{"formula": "Dy3Cu2Ga3", "sg": "#63", "case": "(041) facet", "xc": "DFT-r2SCAN", "E_surf [J/m^2]": 1.22}